Calculated properties

free-standing (001)-oriented anatase TiO₂ film (I41/amd, 6 cation layers thick), 2×2 cell, with 1 × (3 O replaced by 2 N) on each face per 57 Å² cell | r2SCAN+rVV10 (remark: the same calculation in HSE06 missed its lab check; the k-mesh can miss a band edge) | ionisation energy (from the bulk band edge, mean of both faces): 7.28 eV
a free-standing (010) film of 3 cation layers cut from polar orthorhombic (Pca21) HfO2, polar axis c, bare | HSE06 on r2SCAN+rVV10 geometries (remark: not checked against measurements; it may have no barrier to the lower form; only metastable; the k-mesh can miss a band edge) | ionisation energy (face with the higher vacuum level): 8.11 eV | ionisation energy (face with the lower vacuum level): 7.90 eV | electron affinity (face with the higher vacuum level): 3.41 eV | electron affinity (face with the lower vacuum level): 3.21 eV | calculated band gap (counting any surface states): 4.7 eV
isolated slab with 6 metal-atom layers built from bulk non-polar Pbcn Hf₀.₅Zr₀.₅O₂ in the (100) orientation, uncapped, strained -3% along both in-plane axes, Hf and Zr each occupying every other cation plane, face indexed on a 4.9 × 5.7 × 5.2 Å lattice | HSE06 on r2SCAN+rVV10 geometries (remark: not checked against measurements; the film left that phase as it relaxed, and what it became depends on the search; the k-mesh can miss a band edge) | ionisation energy (mean of both faces): 8.38 eV | electron affinity (mean of both faces): 3.32 eV | calculated band gap (counting any surface states): 5.1 eV
a free-standing (100) film of 8 cation layers cut from tetragonal (P42/nmc) ZrO2, indexed on a 3.6 × 3.6 × 5.2 Å cell, with 3 H2O taken up on each face per 37 Å² cell | r2SCAN+rVV10 (remark: the same calculation in HSE06 missed its lab check; some molecules are loosely bound and turn easily; sensitive to the arrangement of H; the k-mesh can miss a band edge) | ionisation energy (from the bulk band edge, mean of both faces): 6.59 eV
m-Hf₀.₅Zr₀.₅O₂ (1̄11) slab in vacuum (P21/c, 6 cation layers), Hf and Zr in alternate planes, bare, doped with 2 La for Hf and 1 O vacancy per 44 Å² cell, dopants in the second cation layer | one-shot HSE06 on r2SCAN+rVV10 orbitals and geometries (remark: not checked against measurements; includes a move of the O vacancy to the surface; the k-mesh can miss a band edge) | ionisation energy (face near the dopants): 7.52 eV | ionisation energy (far face): 7.57 eV | electron affinity (face near the dopants): 2.29 eV | electron affinity (far face): 2.34 eV | calculated band gap (counting any surface states): 5.2 eV
a free-standing (01-12) film of 7 cation layers cut from α (corundum, R-3c) Al2O3, indexed on a 4.8 × 4.8 × 13.0 Å cell, bare | r2SCAN+rVV10 (remark: the same calculation in HSE06 missed its lab check; the k-mesh can miss a band edge) | ionisation energy (from the bulk band edge, face with the higher vacuum level): 9.19 eV | ionisation energy (from the bulk band edge, face with the lower vacuum level): 7.31 eV
free-standing wurtzite (P6_3mc) GaN(0001) slab with 2 cation layers, 2×2 in-plane cell, positive termination decorated with F⁻ and negative termination with H⁺, 3 of each per 35 Å² | one-shot HSE06 on r2SCAN+rVV10 orbitals and geometries (remark: not checked against measurements; sensitive to the arrangement of H; the k-mesh can miss a band edge) | ionisation energy (polarization's positive face): 7.74 eV | ionisation energy (polarization's negative face): 4.81 eV | electron affinity (polarization's positive face): 4.45 eV | electron affinity (polarization's negative face): 1.53 eV | calculated band gap (counting any surface states): 3.3 eV
Pca2_1 Hf₀.₅Zr₀.₅O₂ (100) slab in vacuum (6 cation layers), polar axis c, Hf and Zr in alternate planes, 1×2 cell, bare, doped with 1 Ti for Hf per 51 Å² cell, dopants in the second cation layer at the face with the lower vacuum level before doping | one-shot HSE06 on r2SCAN+rVV10 orbitals and geometries (remark: not checked against measurements; the k-mesh can miss a band edge) | ionisation energy (face with the higher vacuum level before doping): 8.36 eV | ionisation energy (face with the lower vacuum level before doping): 8.20 eV | electron affinity (face with the higher vacuum level before doping): 3.44 eV | electron affinity (face with the lower vacuum level before doping): 3.29 eV | calculated band gap (counting any surface states): 4.9 eV
a free-standing (100) film of 4 cation layers cut from rock salt (Fm-3m) ZnO, bare | r2SCAN+rVV10 (remark: the same calculation in HSE06 missed its lab check; the k-mesh can miss a band edge) | ionisation energy (from the bulk band edge, mean of both faces): 5.29 eV
a free-standing (10-11) film of 6 cation layers cut from hexagonal (P-3m1) La2O3, indexed on a 3.9 × 3.9 × 6.1 Å cell, bare | HSE06 on r2SCAN+rVV10 geometries (remark: this method missed its lab check; the k-mesh can miss a band edge) | ionisation energy (from the bulk band edge, mean of both faces): 2.80 eV
a free-standing (100) film of 8 cation layers cut from rock salt (Fm-3m) MgO, bare | r2SCAN+rVV10 (remark: the same calculation in HSE06 missed its lab check; the k-mesh can miss a band edge) | ionisation energy (from the bulk band edge, mean of both faces): 5.46 eV
isolated slab of 8 cation layers cleaved from bulk Fm-3m fluorite CeO₂ parallel to (110), 1 H₂O adsorbed on each surface per 42 Å² cell | one-shot HSE06 on r2SCAN+rVV10 orbitals and geometries (remark: this method missed its lab check; sensitive to the arrangement of H; the k-mesh can miss a band edge) | ionisation energy (from the bulk band edge, face with the higher vacuum level): 6.93 eV | ionisation energy (from the bulk band edge, face with the lower vacuum level): 6.88 eV
a free-standing (101) film of 6 cation layers cut from rutile (P42/mnm) GeO2, 2×1 cell, with 2 HCl taken up on each face per 46 Å² cell | r2SCAN+rVV10 (remark: not checked against measurements; sensitive to the arrangement of H; the k-mesh can miss a band edge) | ionisation energy (mean of both faces): 8.04 eV | electron affinity (mean of both faces): 5.58 eV | calculated band gap (counting any surface states): 2.5 eV
a free-standing (0001) film of 2 cation layers cut from wurtzite (P63mc) AlN, 2×2 cell, with 3 × (OH⁻ added on the positive face and H⁺ added on the negative face) per 33 Å² cell, faces named by its polarization as cut | one-shot HSE06 on r2SCAN+rVV10 orbitals and geometries (remark: not checked against measurements; the film left that phase as it relaxed, and what it became depends on the search; the phase may yet survive in DFT; sensitive to the arrangement of H; the k-mesh can miss a band edge) | ionisation energy (polarization's positive face): 5.50 eV | ionisation energy (polarization's negative face): 4.90 eV | electron affinity (polarization's positive face): 1.61 eV | electron affinity (polarization's negative face): 1.02 eV | calculated band gap (counting any surface states): 3.9 eV
unsupported 6-cation-layer HfO₂ (101) slab cleaved from the tetragonal P42/nmc phase, hkl for a 3.6 × 3.6 × 5.2 Å cell, adsorbate-free, 1 Hf → Mg substitution + 1 O vacancy per 45 Å² cell, Mg in cation layer 1 from the surface | r2SCAN+rVV10 (remark: not checked against measurements; includes the doped film's leaving its phase; the k-mesh can miss a band edge) | ionisation energy (face near the dopants): 6.62 eV | ionisation energy (far face): 4.59 eV | electron affinity (face near the dopants): 4.19 eV | electron affinity (far face): 2.16 eV | calculated band gap (counting any surface states): 2.4 eV